Calculated properties

r2SCAN predicts that the (010) face of HgCd4S4Te (space group #8) (slab thickness = 8.4 Å) has a surface energy per unit area of 0.35 J/m2.
PET-OMat-S (machine-learned potential) gives the (100) face of Cu3VO6 (space group #36) (slab thickness = 7.9 Å) a surface energy per unit area of 0.35 J/m2.
PBEsol gives the (11-20) face of Hf4C3 (space group #166) (slab thickness = 8.2 Å) a surface energy per unit area of 3.22 J/m2.
PBEsol gives the (110) face of Al3Mn4Ta (space group #123) (slab thickness = 6.3 Å) a surface energy per unit area of 2.24 J/m2.